{"formula": "Sr5Te4Se", "sg": "I4/mmm", "xc": "r2SCAN+rVV10", "rms displacement at 298 K (Sr, c) [Å]": 0.107, "rms displacement at 298 K (Sr, perpendicular to c) [Å]": 0.109, "rms displacement at 298 K (Te, c) [Å]": 0.103, "rms displacement at 298 K (Te, perpendicular to c) [Å]": 0.101, "rms displacement at 298 K (Se, c) [Å]": 0.099, "rms displacement at 298 K (Se, perpendicular to c) [Å]": 0.116}
{"formula": "HfTi2Ni3PdAs4", "sg": "Pm", "xc": "DFT (r2SCAN)", "rms displacement at 298 K (Ni, a) [Å]": 0.084, "rms displacement at 298 K (Ni, b) [Å]": 0.075, "rms displacement at 298 K (Ni, c) [Å]": 0.075, "rms displacement at 298 K (Pd, a) [Å]": 0.074, "rms displacement at 298 K (Pd, b) [Å]": 0.087, "rms displacement at 298 K (Pd, c) [Å]": 0.074}
{"formula": "scandium tungsten molybdenum oxide ScWMoO6", "sg": "P-31c", "xc": "r2SCAN+U", "rms displacement at 298 K (O, c) [Å]": 0.074, "rms displacement at 298 K (O, perpendicular to c) [Å]": 0.070}
{"formula": "SrFe3O(PO4)3", "sg": "P21/m", "xc": "r2SCAN+U", "rms displacement at 298 K (Sr, a) [Å]": 0.100, "rms displacement at 298 K (Sr, b) [Å]": 0.086, "rms displacement at 298 K (Sr, c) [Å]": 0.086, "rms displacement at 298 K (Fe, a) [Å]": 0.084, "rms displacement at 298 K (Fe, b) [Å]": 0.066, "rms displacement at 298 K (Fe, c) [Å]": 0.077}
{"formula": "M-ErTaO4", "xc": "DFT (r2SCAN)", "rms displacement at 298 K (O, a) [Å]": 0.076, "rms displacement at 298 K (O, b) [Å]": 0.074, "rms displacement at 298 K (O, c) [Å]": 0.077}
{"formula": "CuC2O2N2H10Cl2", "sg": "P-1", "xc": "r2SCAN+rVV10", "rms displacement at 298 K (Cu, a) [Å]": 0.143, "rms displacement at 298 K (Cu, b) [Å]": 0.131, "rms displacement at 298 K (Cu, c) [Å]": 0.131, "rms displacement at 298 K (C, a) [Å]": 0.158, "rms displacement at 298 K (C, b) [Å]": 0.164, "rms displacement at 298 K (C, c) [Å]": 0.129}
{"formula": "Nd2Cu(SO4)2(TeO3)2", "sg": "P-1", "xc": "DFT (r2SCAN)", "rms displacement at 298 K (Te, a) [Å]": 0.076, "rms displacement at 298 K (Te, b) [Å]": 0.088, "rms displacement at 298 K (Te, c) [Å]": 0.083, "rms displacement at 298 K (S, a) [Å]": 0.093, "rms displacement at 298 K (S, b) [Å]": 0.083, "rms displacement at 298 K (S, c) [Å]": 0.086}
{"formula": "indium tungsten oxide InWO4", "sg": "Cmmm", "xc": "r2SCAN+U", "rms displacement at 298 K (In, a) [Å]": 0.068, "rms displacement at 298 K (In, b) [Å]": 0.060, "rms displacement at 298 K (In, c) [Å]": 0.056, "rms displacement at 298 K (W, a) [Å]": 0.053, "rms displacement at 298 K (W, b) [Å]": 0.058, "rms displacement at 298 K (W, c) [Å]": 0.055}
{"formula": "gold indium sulfide AuInS", "sg": "P21/c", "xc": "DFT (r2SCAN)", "rms displacement at 298 K (S, a) [Å]": 0.088, "rms displacement at 298 K (S, b) [Å]": 0.091, "rms displacement at 298 K (S, c) [Å]": 0.121}
{"formula": "yttrium vanadium oxide YVO4", "sg": "I41/amd", "xc": "DFT (r2SCAN)", "rms displacement at 298 K (Y, c) [Å]": 0.065, "rms displacement at 298 K (Y, perpendicular to c) [Å]": 0.071, "rms displacement at 298 K (V, c) [Å]": 0.059, "rms displacement at 298 K (V, perpendicular to c) [Å]": 0.070, "rms displacement at 298 K (O, c) [Å]": 0.086, "rms displacement at 298 K (O, perpendicular to c) [Å]": 0.100}
{"formula": "sodium cadmium aluminum fluoride NaCdAlF6", "sg": "Pnma", "xc": "DFT (r2SCAN)", "rms displacement at 298 K (Al, a) [Å]": 0.087, "rms displacement at 298 K (Al, b) [Å]": 0.072, "rms displacement at 298 K (Al, c) [Å]": 0.091, "rms displacement at 298 K (F, a) [Å]": 0.117, "rms displacement at 298 K (F, b) [Å]": 0.117, "rms displacement at 298 K (F, c) [Å]": 0.119}
{"formula": "KB3H8", "sg": "P21/m", "xc": "DFT (r2SCAN)", "rms displacement at 298 K (K, a) [Å]": 0.213, "rms displacement at 298 K (K, b) [Å]": 0.170, "rms displacement at 298 K (K, c) [Å]": 0.224, "rms displacement at 298 K (B, a) [Å]": 0.195, "rms displacement at 298 K (B, b) [Å]": 0.175, "rms displacement at 298 K (B, c) [Å]": 0.183}
{"formula": "C6H6N4S2", "sg": "P21/c", "xc": "r2SCAN+rVV10", "rms displacement at 298 K (C, a) [Å]": 0.143, "rms displacement at 298 K (C, b) [Å]": 0.143, "rms displacement at 298 K (C, c) [Å]": 0.128, "rms displacement at 298 K (H, a) [Å]": 0.240, "rms displacement at 298 K (H, b) [Å]": 0.227, "rms displacement at 298 K (H, c) [Å]": 0.203}
{"formula": "bismuth iridium oxide Bi4Ir2O11", "sg": "P-1", "xc": "DFT (r2SCAN)", "rms displacement at 298 K (O, a) [Å]": 0.084, "rms displacement at 298 K (O, b) [Å]": 0.088, "rms displacement at 298 K (O, c) [Å]": 0.101}
{"formula": "Rb3AsO4", "sg": "Pnma", "xc": "DFT (r2SCAN)", "rms displacement at 298 K (Rb, a) [Å]": 0.142, "rms displacement at 298 K (Rb, b) [Å]": 0.138, "rms displacement at 298 K (Rb, c) [Å]": 0.142, "rms displacement at 298 K (As, a) [Å]": 0.104, "rms displacement at 298 K (As, b) [Å]": 0.099, "rms displacement at 298 K (As, c) [Å]": 0.102}
{"formula": "iridium sulfide IrS4", "sg": "P21/c", "xc": "r2SCAN+rVV10", "rms displacement at 298 K (Ir, a) [Å]": 0.092, "rms displacement at 298 K (Ir, b) [Å]": 0.072, "rms displacement at 298 K (Ir, c) [Å]": 0.073, "rms displacement at 298 K (S, a) [Å]": 0.097, "rms displacement at 298 K (S, b) [Å]": 0.085, "rms displacement at 298 K (S, c) [Å]": 0.096}
{"formula": "copper phosphide CuP2", "sg": "P21/c", "xc": "DFT (r2SCAN)", "rms displacement at 298 K (Cu, a) [Å]": 0.088, "rms displacement at 298 K (Cu, b) [Å]": 0.107, "rms displacement at 298 K (Cu, c) [Å]": 0.102, "rms displacement at 298 K (P, a) [Å]": 0.076, "rms displacement at 298 K (P, b) [Å]": 0.074, "rms displacement at 298 K (P, c) [Å]": 0.075}
{"formula": "Ba3In2O5Se", "sg": "P4/mmm", "xc": "DFT (r2SCAN)", "rms displacement at 298 K (Ba, c) [Å]": 0.112, "rms displacement at 298 K (Ba, perpendicular to c) [Å]": 0.099, "rms displacement at 298 K (In, c) [Å]": 0.085, "rms displacement at 298 K (In, perpendicular to c) [Å]": 0.070, "rms displacement at 298 K (O, c) [Å]": 0.150, "rms displacement at 298 K (O, perpendicular to c) [Å]": 0.128}
{"formula": "sodium praseodymium osmium oxide NaPr2OsO6", "sg": "P21/c", "xc": "DFT (r2SCAN)", "rms displacement at 298 K (Na, a) [Å]": 0.088, "rms displacement at 298 K (Na, b) [Å]": 0.086, "rms displacement at 298 K (Na, c) [Å]": 0.082, "rms displacement at 298 K (Pr, a) [Å]": 0.078, "rms displacement at 298 K (Pr, b) [Å]": 0.070, "rms displacement at 298 K (Pr, c) [Å]": 0.076}
{"formula": "yttrium iron chromium oxide Y2FeCrO6", "sg": "P21/c", "xc": "r2SCAN+U", "rms displacement at 298 K (Cr, a) [Å]": 0.055, "rms displacement at 298 K (Cr, b) [Å]": 0.054, "rms displacement at 298 K (Cr, c) [Å]": 0.054, "rms displacement at 298 K (O, a) [Å]": 0.073, "rms displacement at 298 K (O, b) [Å]": 0.071, "rms displacement at 298 K (O, c) [Å]": 0.074}
{"formula": "LiGe2N3", "sg": "Cmc21", "xc": "DFT (r2SCAN)", "rms displacement at 298 K (Li, a) [Å]": 0.100, "rms displacement at 298 K (Li, b) [Å]": 0.094, "rms displacement at 298 K (Li, c) [Å]": 0.104, "rms displacement at 298 K (Ge, a) [Å]": 0.056, "rms displacement at 298 K (Ge, b) [Å]": 0.056, "rms displacement at 298 K (Ge, c) [Å]": 0.055}
{"formula": "ScAsO3", "sg": "C2/c", "xc": "DFT (r2SCAN)", "rms displacement at 298 K (Sc, a) [Å]": 0.076, "rms displacement at 298 K (Sc, b) [Å]": 0.082, "rms displacement at 298 K (Sc, c) [Å]": 0.071, "rms displacement at 298 K (As, a) [Å]": 0.082, "rms displacement at 298 K (As, b) [Å]": 0.074, "rms displacement at 298 K (As, c) [Å]": 0.079}
{"formula": "BaI2", "sg": "P-62m", "xc": "r2SCAN+rVV10", "rms displacement at 298 K (Ba, c) [Å]": 0.149, "rms displacement at 298 K (Ba, perpendicular to c) [Å]": 0.142, "rms displacement at 298 K (I, c) [Å]": 0.149, "rms displacement at 298 K (I, perpendicular to c) [Å]": 0.147}
{"formula": "Rb2PO3F", "sg": "Pnma", "xc": "DFT (r2SCAN)", "rms displacement at 298 K (Rb, a) [Å]": 0.141, "rms displacement at 298 K (Rb, b) [Å]": 0.157, "rms displacement at 298 K (Rb, c) [Å]": 0.141, "rms displacement at 298 K (P, a) [Å]": 0.113, "rms displacement at 298 K (P, b) [Å]": 0.122, "rms displacement at 298 K (P, c) [Å]": 0.113}
{"formula": "yttrium indium aluminum sulfide YIn2AlS6", "sg": "C2/c", "xc": "r2SCAN+rVV10", "rms displacement at 298 K (Al, a) [Å]": 0.106, "rms displacement at 298 K (Al, b) [Å]": 0.104, "rms displacement at 298 K (Al, c) [Å]": 0.102, "rms displacement at 298 K (S, a) [Å]": 0.115, "rms displacement at 298 K (S, b) [Å]": 0.113, "rms displacement at 298 K (S, c) [Å]": 0.117}
{"formula": "BaSr2CrO5", "sg": "I4/mcm", "xc": "r2SCAN+U", "rms displacement at 298 K (Ba, c) [Å]": 0.099, "rms displacement at 298 K (Ba, perpendicular to c) [Å]": 0.085, "rms displacement at 298 K (Sr, c) [Å]": 0.080, "rms displacement at 298 K (Sr, perpendicular to c) [Å]": 0.083, "rms displacement at 298 K (Cr, c) [Å]": 0.063, "rms displacement at 298 K (Cr, perpendicular to c) [Å]": 0.073}
{"formula": "potassium oxide KO3", "sg": "I4/mcm", "xc": "DFT (r2SCAN)", "rms displacement at 298 K (K, c) [Å]": 0.141, "rms displacement at 298 K (K, perpendicular to c) [Å]": 0.167, "rms displacement at 298 K (O, c) [Å]": 0.229, "rms displacement at 298 K (O, perpendicular to c) [Å]": 0.163}
{"formula": "inverse spinel NiIn2S4", "sg": "Imma", "xc": "DFT (r2SCAN)", "rms displacement at 298 K (S, a) [Å]": 0.090, "rms displacement at 298 K (S, b) [Å]": 0.093, "rms displacement at 298 K (S, c) [Å]": 0.090}
{"formula": "W2Se3S", "sg": "P-6m2", "xc": "r2SCAN+rVV10", "rms displacement at 298 K (W, c) [Å]": 0.063, "rms displacement at 298 K (W, perpendicular to c) [Å]": 0.064, "rms displacement at 298 K (Se, c) [Å]": 0.068, "rms displacement at 298 K (Se, perpendicular to c) [Å]": 0.072, "rms displacement at 298 K (S, c) [Å]": 0.070, "rms displacement at 298 K (S, perpendicular to c) [Å]": 0.074}
{"formula": "magnesium iron chromium oxide MgFeCrO4", "sg": "Imma", "xc": "r2SCAN+U", "rms displacement at 298 K (Cr, a) [Å]": 0.060, "rms displacement at 298 K (Cr, b) [Å]": 0.055, "rms displacement at 298 K (Cr, c) [Å]": 0.058, "rms displacement at 298 K (O, a) [Å]": 0.070, "rms displacement at 298 K (O, b) [Å]": 0.068, "rms displacement at 298 K (O, c) [Å]": 0.069}
{"formula": "iron palladium platinum oxide FePdPt2O6", "sg": "Cmmm", "xc": "r2SCAN+U", "rms displacement at 298 K (Pt, a) [Å]": 0.048, "rms displacement at 298 K (Pt, b) [Å]": 0.052, "rms displacement at 298 K (Pt, c) [Å]": 0.049, "rms displacement at 298 K (O, a) [Å]": 0.067, "rms displacement at 298 K (O, b) [Å]": 0.067, "rms displacement at 298 K (O, c) [Å]": 0.070}
{"formula": "Y2AlVO6", "sg": "P21/c", "xc": "r2SCAN+U", "rms displacement at 298 K (V, a) [Å]": 0.054, "rms displacement at 298 K (V, b) [Å]": 0.055, "rms displacement at 298 K (V, c) [Å]": 0.055, "rms displacement at 298 K (O, a) [Å]": 0.071, "rms displacement at 298 K (O, b) [Å]": 0.069, "rms displacement at 298 K (O, c) [Å]": 0.070}